Computed values

[r²SCAN] IrZnBa3O6 (space group C2/c): 2p-projected electron count per O site in the occupied bands = 5.1, band center ε_2p − E_VBM of occupied O states = -3.53 eV
[r²SCAN+U+rVV10] Rb2MnCl4F2 (space group I4/mmm): mean Bader basin volume V_Bader of Rb = 26.5 Å³, mean Bader basin volume V_Bader of Mn = 7.5 Å³, mean Bader basin volume V_Bader of Cl = 29.3 Å³, mean Bader basin volume V_Bader of F = 17.4 Å³
[r²SCAN] GaNi6La12 (space group Im-3): 5d-projected electron count per La site in the occupied bands = 2.3, band center ε_5d − E_F of occupied La states = -1.63 eV, 4f-projected electron count per La site in the occupied bands = 0.2, band center ε_4f − E_F of occupied La states = -1.45 eV, 3d-projected electron count per Ni site in the occupied bands = 8.8, band center ε_3d − E_F of occupied Ni states = -2.15 eV
[r²SCAN+rVV10] AuYCaTe3 (space group C2/m): band center ε_5p − E_F of occupied Te states = -2.91 eV